Simulation summary

Task: estimate the r²SCAN result for metallic silver (Fm-3m) (fully relaxed (111)[1-10] shear deformation) (remark: so low a stress is rough, and there may be a later peak).
Answer: true (Cauchy) shear stress when sheared by 17.5% 1.31 GPa

Q: What does harmonic transition-state theory on r2SCAN+rVV10//rev-vdW-DF2 give for the loss of one H atom from adsorbed CH3CH(CH3)CH3 to the Al/Ru-terminated RuAl(110) surface, leaving CH3C(CH3)CH3* and H* (remark: the same calculation in rev-vdW-DF2 missed its lab check on barriers; the slab's lower magnetic state isn't used)?
A: The log10 of the forward rate constant in s⁻¹ at 200 °C is 4.6, the log10 of the forward rate constant in s⁻¹ at 300 °C is 6.0, the log10 of the forward rate constant in s⁻¹ at 400 °C is 7.0, the log10 of the reverse rate constant in s⁻¹ at 300 °C, per site at unit coverages is 5.8 and the log10 of the reactive sticking probability at 300 °C is -4.0.

Q: What does r2SCAN molecular dynamics give for the recoil ejection of F from the surface of initially bare Al(100), then modified (added F: 25.1 per nm²) (kick along the outward normal to the F atom, which has 2 F-Al bonds to the surface and is outermost, 1.27 nm² cell at 0 K, one trajectory after a recoil of 9.64 eV) (remark: the fragment may still share charge with the slab where its flight was stopped)?
A: The potential energy gained by the system at time 5.58 fs is 1.42 eV, the potential energy gained by the system at time 11.89 fs is 3.52 eV, the potential energy gained by the system at time 18.01 fs is 4.86 eV, the potential energy gained by the system at time 26.65 fs is 5.92 eV and the potential energy gained by the system at time 36.89 fs is 6.52 eV.

Task: estimate the r2SCAN+rVV10 result for one Kr atom in non-crystalline ZrSiO4 (at one cell's bottleneck, in a ring of 5 Zr, 4 Si and 9 O atoms, centred 1.84 Å from the nearest atom of the undisturbed glass, closest contact Kr to O 2.63 Å, at the transition state) (remark: a learned potential made the glass; bonds of the glass change).
Answer: net atomic charge on Kr (Bader) 0.02 e, maximum host-atom displacement 1.35 angstrom and deformation energy of the glass 1.26 eV